We ran r2SCAN+D3(BJ) on the (100) surface of RbMgSb (space group P4/nmm) (17.0 Å film) (remark: doubtful: it includes the strain energy of another functional's geometry) and found that its γ_surf is 0.5 J/m². We ran HSEsol on a (110)-oriented Co2FePt surface (space group P4mm, no. 99) (7.4 Å thick film) (remark: doubtful: it includes the strain energy of another functional's geometry) and found that its γ_surf is 2.2 J/m². We ran DFT (r2SCAN) on a (010)-oriented Pb3S2Te surface (space group C2/c, no. 15) (6.5 Å thick film) and found that its γ_surf is 0.5 J/m². We ran HISS+SOC on a (001)-oriented AlBiO3 surface (space group Pcca, no. 54) (14.7 Å thick film) (remark: doubtful: it includes the strain energy of another functional's geometry) and found that its γ_surf is 1.9 J/m². When the (110) surface of Ti3Ru2Pt (space group P4/mmm) (4.4 Å film) is calculated with r2SCAN+SOC (remark: doubtful: it includes the strain energy of another functional's geometry), the γ_surf is 2.0 J/m². We ran r2SCAN+SOC on a (010)-oriented PSbSnZn surface (space group Cc, no. 9) (12.7 Å thick film) (remark: doubtful: it includes the strain energy of another functional's geometry) and found that its γ_surf is 0.6 J/m². We ran r2SCAN+D3(BJ) on a (010)-oriented O2PdRb2 surface (space group Cmc2_1, no. 36) (22.3 Å thick film) and found that its γ_surf is 0.8 J/m². When a (11-20)-oriented Cd2MgS4Zn surface (space group R3m, no. 160) (10.0 Å thick film) is calculated with r2SCAN+SOC (remark: doubtful: it includes the strain energy of another functional's geometry), the γ_surf is 0.5 J/m². We ran optPBE-vdW on a (11-20)-oriented AgAu2Mg4Rh surface (space group R-3m, no. 166) (11.3 Å thick film) (remark: doubtful: it includes the strain energy of another functional's geometry) and found that its γ_surf is 1.0 J/m². When a (001)-oriented Ni6Pt5V surface (space group Immm, no. 71) (5.6 Å thick film) is calculated with DFT (PBEsol), the γ_surf is 2.3 J/m². When a (100)-oriented C2N3Ti3Zr2 surface (space group C2/m, no. 12) (13.5 Å thick film) is calculated with MACE-MPA-0 (machine-learned potential), the γ_surf is 3.4 J/m². We ran r2SCAN+SOC on a (100)-oriented B2CRh2Y surface (space group I4/mmm, no. 139) (9.4 Å thick film) and found that its γ_surf is 2.0 J/m². We ran optB88-vdW on a (010)-oriented InNOZn surface (space group Pmc2_1, no. 26) (5.8 Å thick film) (remark: doubtful: it includes the strain energy of another functional's geometry) and found that its γ_surf is 0.8 J/m². When a (110)-oriented FeGa2Y8 surface (space group C2/m, no. 12) (9.5 Å thick film) is calculated with HSE03 (remark: doubtful: it includes the strain energy of another functional's geometry), the γ_surf is 1.0 J/m². We ran rMS-RPBEl on the (100) face of BaCrO4 (barium chromate(VI)) (space group Pnma, no. 62) (4.5 Å thick film) (remark: doubtful: it includes the strain energy of another functional's geometry) and found that its γ_surf is 0.2 J/m². When a (110)-oriented Ag3Cu2 surface (space group P4mm, no. 99) (6.1 Å thick film) is calculated with r2SCAN+D3(BJ)+SOC (remark: doubtful: it includes the strain energy of another functional's geometry), the γ_surf is 1.6 J/m².